{"compound": "vacuum-separated Hf₀.₅Zr₀.₅O₂ (011) slab containing 8 cation planes and constructed from the non-centrosymmetric orthorhombic structure (space group Pca2_1)", "system": "bare slab strained biaxially to -1.5%, with c as the polar axis and Hf planes alternating with Zr planes", "method": "one-shot HSE06 on r2SCAN+rVV10 orbitals and geometries", "remark": "this method missed its lab check; it may have no barrier to the lower form; only metastable; the k-mesh can miss a band edge", "ionisation energy (from the bulk band edge, polarization's positive face) [eV]": 6.03, "ionisation energy (from the bulk band edge, polarization's negative face) [eV]": 8.07}